First-principles data

Task: estimate the r²SCAN result for Y<sub>3</sub>Si<sub>2</sub>O<sub>8</sub>Cl [Pnma].
Answer: electron density-of-states effective mass 1.4 m0, effective density of states in the conduction band at 300 K 4.3e+19 cm^-3, spacing of the two lowest CBs 0.00 eV, hole effective mass m<sub>p</sub>* 3.1 m0, density-of-states mass m<sub>d</sub>* for holes 5.5 m0 and valence-band effective DOS at 300 K 3.2e+20 cm^-3